r2SCAN+rVV10 shifted to the HSE06 gap gives C24H22N8O8Zn (No. 2) an absorption threshold for vertical transitions at α = 1 μm⁻¹ of 3.31 eV, a calculated excess of the optical onset over the energy gap of 0.16 eV, an absorption threshold for vertical transitions at α = 10 μm⁻¹ of 3.43 eV, a coefficient of direct absorption for 589 nm light of 0.00 per μm and an ideal solar conversion efficiency of a 0.5 micron thick PV cell without phonon-assisted absorption of 2.4 %. r2SCAN shifted to the HSE06 gap predicts that GdPtF7 (No. 14) has an absorption threshold for vertical transitions at α = 1 μm⁻¹ of 4.87 eV, a calculated excess of the optical onset over the energy gap of 0.19 eV, an absorption threshold for vertical transitions at α = 10 μm⁻¹ of 6.58 eV, a coefficient of direct absorption for 589 nm light of 0.00 per μm and an ideal solar conversion efficiency of a 0.5 micron thick PV cell without phonon-assisted absorption of 0.0 %. r2SCAN+U+rVV10 shifted to the HSE06 gap gives CsMnPuCl6 (No. 149) an absorption threshold for vertical transitions at α = 1 μm⁻¹ of 5.68 eV, a calculated excess of the optical onset over the energy gap of 2.08 eV, an absorption threshold for vertical transitions at α = 10 μm⁻¹ of 6.41 eV, a coefficient of direct absorption for 589 nm light of 0.00 per μm and an ideal solar conversion efficiency of a 0.5 micron thick PV cell without phonon-assisted absorption of 0.1 %. r2SCAN shifted to the HSE06 gap gives NaLi2IrCl6 (R3) an absorption threshold for vertical transitions at α = 1 μm⁻¹ of 3.74 eV, a calculated excess of the optical onset over the energy gap of 0.06 eV, an absorption threshold for vertical transitions at α = 10 μm⁻¹ of 3.93 eV, a coefficient of direct absorption for 589 nm light of 0.00 per μm and an ideal solar conversion efficiency of a 0.5 micron thick PV cell without phonon-assisted absorption of 0.4 %. r2SCAN shifted to the HSE06 gap with spin–orbit coupling predicts that Fr3RbF4 (No. 65) has an absorption threshold for vertical transitions at α = 1 μm⁻¹ of 6.56 eV, a calculated excess of the optical onset over the energy gap of 0.51 eV, an absorption threshold for vertical transitions at α = 10 μm⁻¹ of 7.69 eV, a coefficient of direct absorption for 589 nm light of 0.00 per μm and an ideal solar conversion efficiency of a 0.5 micron thick PV cell without phonon-assisted absorption of 0.0 %. r2SCAN shifted to the HSE06 gap gives KNb13O33 (No. 12) an absorption threshold for vertical transitions at α = 1 μm⁻¹ of 4.24 eV, a calculated excess of the optical onset over the energy gap of 1.02 eV, an absorption threshold for vertical transitions at α = 10 μm⁻¹ of 4.43 eV, a coefficient of direct absorption for 589 nm light of 0.00 per μm and an ideal solar conversion efficiency of a 0.5 micron thick PV cell without phonon-assisted absorption of 0.0 %. r2SCAN shifted to the HSE06 gap gives Sr6ScGa(BO3)6 (No. 148) an absorption threshold for vertical transitions at α = 1 μm⁻¹ of 6.84 eV, a calculated excess of the optical onset over the energy gap of 0.11 eV, an absorption threshold for vertical transitions at α = 10 μm⁻¹ of 7.02 eV, a coefficient of direct absorption for 589 nm light of 0.00 per μm and an ideal solar conversion efficiency of a 0.5 micron thick PV cell without phonon-assisted absorption of 0.0 %. r2SCAN shifted to the HSE06 gap gives Pb5As3O9Cl (P63/m) an absorption threshold for vertical transitions at α = 1 μm⁻¹ of 3.80 eV, a calculated excess of the optical onset over the energy gap of 0.15 eV, an absorption threshold for vertical transitions at α = 10 μm⁻¹ of 4.28 eV, a coefficient of direct absorption for 589 nm light of 0.00 per μm and an ideal solar conversion efficiency of a 0.5 micron thick PV cell without phonon-assisted absorption of 0.3 %. r2SCAN+U shifted to the HSE06 gap gives FeAl4O7 (No. 63) an absorption threshold for vertical transitions at α = 1 μm⁻¹ of 5.06 eV, a calculated excess of the optical onset over the energy gap of 1.92 eV, an absorption threshold for vertical transitions at α = 10 μm⁻¹ of 6.13 eV, a coefficient of direct absorption for 589 nm light of 0.00 per μm and an ideal solar conversion efficiency of a 0.5 micron thick PV cell without phonon-assisted absorption of 0.4 %. r2SCAN shifted to the HSE06 gap predicts that Gd2InSbO7 (No. 74) has an absorption threshold for vertical transitions at α = 1 μm⁻¹ of 4.71 eV, a calculated excess of the optical onset over the energy gap of 0.76 eV, an absorption threshold for vertical transitions at α = 10 μm⁻¹ of 5.40 eV, a coefficient of direct absorption for 589 nm light of 0.00 per μm and an ideal solar conversion efficiency of a 0.5 micron thick PV cell without phonon-assisted absorption of 0.0 %. r2SCAN+U shifted to the HSE06 gap predicts that SrZnMnF6 (No. 149) has an absorption threshold for vertical transitions at α = 1 μm⁻¹ of 6.89 eV, a calculated excess of the optical onset over the energy gap of 2.13 eV, an absorption threshold for vertical transitions at α = 10 μm⁻¹ of 8.58 eV, a coefficient of direct absorption for 589 nm light of 0.00 per μm and an ideal solar conversion efficiency of a 0.5 micron thick PV cell without phonon-assisted absorption of 0.0 %. r2SCAN+rVV10 shifted to the HSE06 gap predicts that C8H7BrN2 (No. 14) has an absorption threshold for vertical transitions at α = 1 μm⁻¹ of 3.82 eV, a calculated excess of the optical onset over the energy gap of 0.01 eV, an absorption threshold for vertical transitions at α = 10 μm⁻¹ of 3.87 eV, a coefficient of direct absorption for 589 nm light of 0.00 per μm and an ideal solar conversion efficiency of a 0.5 micron thick PV cell without phonon-assisted absorption of 0.2 %. r2SCAN+rVV10 shifted to the HSE06 gap gives Rb2Er2ZrS6 (No. 12) (remark: 4f levels left out) an absorption threshold for vertical transitions at α = 1 μm⁻¹ of 3.42 eV, a calculated excess of the optical onset over the energy gap of 0.65 eV, an absorption threshold for vertical transitions at α = 10 μm⁻¹ of 3.57 eV, a coefficient of direct absorption for 589 nm light of 0.00 per μm and an ideal solar conversion efficiency of a 0.5 micron thick PV cell without phonon-assisted absorption of 1.4 %. r2SCAN shifted to the HSE06 gap predicts that α-hafnium oxide phosphate has an absorption threshold for vertical transitions at α = 1 μm⁻¹ of 7.06 eV, a calculated excess of the optical onset over the energy gap of 0.28 eV, an absorption threshold for vertical transitions at α = 10 μm⁻¹ of 7.21 eV, a coefficient of direct absorption for 589 nm light of 0.00 per μm and an ideal solar conversion efficiency of a 0.5 micron thick PV cell without phonon-assisted absorption of 0.0 %. r2SCAN shifted to the HSE06 gap predicts that sodium hydrogen cyanamide (NaCN2H) (No. 57) has an absorption threshold for vertical transitions at α = 1 μm⁻¹ of 6.56 eV, a calculated excess of the optical onset over the energy gap of 1.00 eV, an absorption threshold for vertical transitions at α = 10 μm⁻¹ of 7.05 eV, a coefficient of direct absorption for 589 nm light of 0.00 per μm and an ideal solar conversion efficiency of a 0.5 micron thick PV cell without phonon-assisted absorption of 0.0 %. r2SCAN shifted to the HSE06 gap predicts that Zr(C2O4)(OH)2 (No. 15) has an absorption threshold for vertical transitions at α = 1 μm⁻¹ of 5.37 eV, a calculated excess of the optical onset over the energy gap of 0.30 eV, an absorption threshold for vertical transitions at α = 10 μm⁻¹ of 5.71 eV, a coefficient of direct absorption for 589 nm light of 0.00 per μm and an ideal solar conversion efficiency of a 0.5 micron thick PV cell without phonon-assisted absorption of 0.0 %.